Simulation summary

Re at the Σ9 symmetric tilt boundary with GB plane (221) and tilt axis [1-10] in bcc Mo, 0.89 nm² per solute atom by r2SCAN (remark: not checked against measurements) => energy change on moving the solute from a substitutional site in bulk Mo to the free-surface site where cleavage leaves it 0.24 eV
S at the Mo/TiN coincidence phase boundary, (110) plane of Mo against the N-terminated (111) plane of TiN, one solute per 0.98 nm² of interface, lattice-matched at 14:13 surface cells with a 0.8° twist, mismatch strain of 0.2% and -2.7% taken up by TiN by r2SCAN (remark: not checked against measurements; an idealized interface, with no sites tried inside the TiN; the fracture surfaces are metastable) => free-surface segregation energy of a solute from a substitutional site in bulk Mo to the Mo fracture surface (negative if bound) -5.15 eV